DFT results

compound  system  functional  remark  result
the reaction Ni(Me-amd)* + H* → Ni* + HMe-amd* on Ni/Si-terminated NiSi(010) (axes b < a < c)  HMe-amd: N,N'-dimethylacetamidine, Me-amd: N,N'-dimethylacetamidinate  r2SCAN+rVV10//rev-vdW-DF2  this method puts whole depositions too far uphill  energy of reaction with all species adsorbed separately 0.34 eV
PFO* → PO* + F* on Rh(100)  -  rev-vdW-DF2  not checked against measurements  energy of reaction with all species adsorbed separately 0.06 eV
the reaction Al(CH3CH(CH2)CH3)2F* → Al(CH3CH(CH2)CH3)F* + CH3CH(CH2)CH3* on Al-terminated D023-ZrAl3(110)  -  optB88-vdW//rev-vdW-DF2  this method puts whole depositions too far uphill  energy of reaction with all species adsorbed separately -0.14 eV
α-cristobalite SiO2(101) with 4.9 single silanols per nm²  reaction O-AlEt2* + H2O2 → O-AlEt(OOH)* + C2H6 (co-reactant's ligand exchange; following O-H* + AlEt3 → O-AlEt2* + C2H6; the grafted Al is bonded to one O and one OH of the surface), 1.63 nm² cell  HSE06-D3(BJ)//r2SCAN+rVV10  not checked against measurements  reaction energy after byproduct desorption, relative to the separated reactants -1.34 eV; overall reaction energy at the most favourable site found (isolated reactants → isolated products) -1.75 eV; energy of reaction with all products still adsorbed, relative to the isolated reactants -1.28 eV
CH3CH(CH3)OH* → CH3CH(CH2)OH* + H* on Pt(111)  -  optB88-vdW//rev-vdW-DF2  not checked against measurements  energy of reaction with all species adsorbed separately 0.01 eV
decomposition Al(C2H5)2I* → Al(C2H5)I* + C2H5* on CuAl(001) in its η2 phase (Al/Cu-terminated, axes b < c < a)  -  optB88-vdW//rev-vdW-DF2  this method puts whole depositions too far uphill  energy of reaction with all species adsorbed separately -0.21 eV
the reaction SiH3CH3* → SiH2CH3* + H* on Si-terminated NbSi2(10-12) precovered with 3.9 N(CH3)2 per nm²  1.53 nm² cell  rev-vdW-DF2  not checked against measurements; an adsorbed state may be short-lived; the surface itself rearranges  energy of reaction with all species adsorbed separately -0.71 eV
Si(100)-(2×1), with one I on each dimer atom  etch step (*Si)2(*SiI)SiI + Br(g) → (*Si)2SiIBr + *SiI• (Br• breaking the Si-Si dimer bond), 1.18 nm² cell  r2SCAN+rVV10  not checked against measurements; a ligand bridges two atoms, which the equation doesn't show; includes the strain of a crowded layer; without the halogen atom's spin-orbit coupling  E(product) − E(separated reactants) 0.23 eV
otherwise adsorbate-free GaAs(110) surface  reaction H* + H* → H2(g) (recombinative desorption) at two bonded surface atoms (Ga-H and N-H), 1.35 nm² simulation cell  r2SCAN+rVV10  not checked against measurements  net reaction energy to the desorbed, separated products 1.18 eV; energy change of reaction up to the adsorbed products 1.10 eV; desorption energy E_des (gaseous product) 0.09 eV
reaction Cu(cyclo[CH2CH2CHCHCH2CHCHCH])(hfac)* → Cu(hfac)* + cyclo[CH2CH2CHCHCH2CHCHCH]* on Al/Cu-terminated θ-CuAl2(101)  hfac: hexafluoroacetylacetonate  optB88-vdW//rev-vdW-DF2  this method puts whole depositions too far uphill; a bond is so stretched that an adsorbate may be little more than its pieces  energy of reaction with all species adsorbed separately -0.36 eV
SiHI3(ads) → SiHI2(ads) + I(ads) on HfSi(210) (Si termination, b < c < a setting)  -  r2SCAN+rVV10//rev-vdW-DF2  not checked against measurements; an adsorbate has partly split  energy of reaction with all species adsorbed separately -0.88 eV
CH3CH2I* → CH2CH2I* + H* on Ru(0001) precovered with 11.8 F/nm²  periodic surface cell of 1.02 square nanometres  r2SCAN+rVV10//rev-vdW-DF2  not checked against measurements  energy of reaction with all species adsorbed separately 1.67 eV
surface reaction HCOOH_ads → COOH_ads + H_ads on Mo(321) with 1.2 × 10¹⁴ cm⁻² of preadsorbed C6H6  periodic surface cell of 1.67 square nanometres  RPBE//rev-vdW-DF2  not checked against measurements  energy of reaction with all species adsorbed separately -0.46 eV
amorphous Si2N2O with NH2, OH and NH surface densities of 1.7, 3.4 and 3.4 nm⁻², respectively  etch step (*N)(*O)2Si(OH) + H2O(g) → (*O)2Si(OH)2 + *NH (H2O breaking the Si-N back bond, with a neighbouring group of the surface as the proton's relay), reaction site: Si, initial bonds to O: 1.62, 1.63 and 1.63 Å, to N: 1.71 Å, bond broken: 1.71 Å, cell area: 1.18 nm²  HSE06-D3(BJ)//r2SCAN+rVV10  not checked against measurements; its edge-sharing tetrahedra may be unusually reactive; one patch of a glass that a learned potential made; one site of one small amorphous model; the surface is metastable, as it has a lower form  E(product) − E(separated reactants) -0.33 eV
amorphous TeO2  reaction Te-O + HF → Te-F + H-O of one molecule with one Te-O bond, at one 2.13 Å bond picked as typical, with the attacked Te bonded to 4 O, and the leaving O to 2 Te at an angle of 132° to the bond  rev-vdW-DF2 on r2SCAN+rVV10 geometries  the same calculation in r2SCAN+rVV10 missed its lab check on reaction energies; a learned potential made the glass; other bonds change too; the molecule splits at another bond first; the attacked bond doesn't fully break  energy change on reaction, starting from the free gas and the gas-free glass (negative when favoured) -0.06 eV
Si3H8* → SiH3SiH2SiH2* + H* step on Si-terminated TaSi2(10-12) at a CH3 precoverage of 7.9 nm⁻²  periodic surface cell of 1.53 square nanometres  rev-vdW-DF2  not checked against measurements; the surface itself rearranges; the layer rearranges into a lower form than its reference; an adsorbed state may be short-lived; it may split as it lands; the layer rearranges into a higher form than its reference, and a lower one may exist; the layer has a lower arrangement that the search missed  energy of reaction with all species adsorbed separately -0.37 eV
(111) surface of germanium with every outermost atom terminated by a single hydrogen atom  etch step (*Ge)GeF3 + HF(g) + HF(g) → *GeH + GeF4(g) + HF(g) (HF breaking the last Ge-Ge back bond, with a second HF as the proton's relay; once the site has reacted with 2 HF), lateral cell size: 1.25 nm²  rev-vdW-DF2//r2SCAN+rVV10  not checked against measurements; may include the relief of strain in an etched pit; other bonds change too  reaction energy ΔE_r (free reactants to adsorbed products, desorption excluded) 0.80 eV
InF3 (01-12) surface  ligand transfer F* + Zn(CH3)2 → CH3* + ZnF(CH3), which hands CH3 to a top In atom (originally bonded to 6 F), in-plane supercell area: 1.17 nm2  HSE06-D3(BJ)//r2SCAN+rVV10  not checked against measurements; the product has a lower form  reaction energy ΔE = E(separated products) − E(separated reactants) 0.78 eV; desorption energy of the product molecule 2.06 eV
amorphous Zr2Al2O7  reaction Zr-O + H2 → Zr-H + H-O of one molecule with one Zr-O bond, lowest found in a search over such bonds  rev-vdW-DF2 on r2SCAN+rVV10 geometries  the same calculation in r2SCAN+rVV10 missed its lab check on reaction energies; a learned potential made the glass; the search is unsure in glasses with a metal; the attacked bond doesn't fully break  energy change on reaction, starting from the free gas and the gas-free glass (negative when favoured) 0.62 eV
*CH2NCH2 → *CH2NCH + *H on Ni2Al3(10-11) (Al-terminated)  -  r2SCAN+rVV10//rev-vdW-DF2  not checked against measurements  energy of reaction with all species adsorbed separately 0.07 eV
Cu(111) clean surface  reaction Et* + H* → C2H6 (ligand's removal by adsorbed hydrogen; following C2H6 → Et* + H*), 0.88 nm² simulation cell  r2SCAN+rVV10  not checked against measurements  net reaction energy to the desorbed, separated products -0.39 eV; energy change of reaction up to the adsorbed products -0.67 eV; desorption energy E_des (gaseous product) 0.27 eV
the reaction CH2C(O)CHC(CH2)O* → CH2C(O)CHC(CH)O* + H* on Al/Ru-terminated RuAl(110)  -  optB88-vdW//rev-vdW-DF2  not checked against measurements  energy of reaction with all species adsorbed separately -0.13 eV
the reaction SiCl2F2* → SiCl2F* + F* on Si-terminated ZrSi2(021) (axes c < a < b)  -  RPBE//rev-vdW-DF2  not checked against measurements  energy of reaction with all species adsorbed separately -0.50 eV
the reaction SiIN(C(CH3)(NCH(CH3)2))(CH(CH3)2)* → iPr-amd* + SiI* on Co/Si-terminated CoSi2(110)  iPr-amd: N,N'-diisopropylacetamidinate  r2SCAN+rVV10//rev-vdW-DF2  not checked against measurements  energy of reaction with all species adsorbed separately -0.87 eV
the reaction Mo(N(CH3)2)4* → Mo(N(CH3)2)3* + N(CH3)2* on Si-terminated tetragonal MoSi2(112) precovered with 1.2 N(CH3)2 per nm²  1.65 nm² cell  r2SCAN+rVV10//rev-vdW-DF2  this method puts whole depositions too far uphill  energy of reaction with all species adsorbed separately -2.55 eV
CH3C(C)NCCHN(ads) → CH3C(C)NC(ads) + HCN(ads) on CoAl(110) (Al/Co termination, Al precoverage 14.3 nm⁻²)  periodic surface cell of 0.91 square nanometres  rev-vdW-DF2  not checked against measurements; an adsorbed state may be short-lived  energy of reaction with all species adsorbed separately 0.72 eV
*AlHF2 → *AlHF + *F on NiAl(100) (Al-terminated)  -  r2SCAN+rVV10//rev-vdW-DF2  this method puts whole depositions too far uphill  energy of reaction with all species adsorbed separately 0.00 eV
the reaction Ta(NH3)F5* → Ta(NH2)(HF)F4* on N-terminated ε-TaN(10-11)  -  RPBE//rev-vdW-DF2  this method puts whole depositions too far uphill  energy of reaction with all species adsorbed separately 0.94 eV
otherwise adsorbate-free InAs(110) surface  reaction Cl* + H* → HCl(g) (recombinative desorption) at two top atoms that face each other across a trough (In-Cl and As-H), 1.57 nm² simulation cell  ωB97M-V//r2SCAN+rVV10  not checked against measurements  net reaction energy to the desorbed, separated products 1.05 eV; energy change of reaction up to the adsorbed products 0.63 eV; desorption energy E_des (gaseous product) 0.43 eV
*MoOBr → *MoBr + *O on Mo5Si3(110) (Si-terminated)  -  RPBE//rev-vdW-DF2  this method puts whole depositions too far uphill  energy of reaction with all species adsorbed separately -0.12 eV
reaction CH3* → CH2* + H* on Si-terminated Mo3Si(110) precovered with 7.4 CH3 per nm²  periodic surface cell of 1.35 square nanometres  optB88-vdW//rev-vdW-DF2  not checked against measurements; the layer rearranges into a lower form than its reference; the layer has a lower arrangement that the search missed  energy of reaction with all species adsorbed separately 0.48 eV
elementary step Hf(NH3)F* → Hf(NH2)F* + H* at the Hf/N-terminated (100) surface of HfN  -  optB88-vdW//rev-vdW-DF2  this method puts whole depositions too far uphill  energy of reaction with all species adsorbed separately -1.93 eV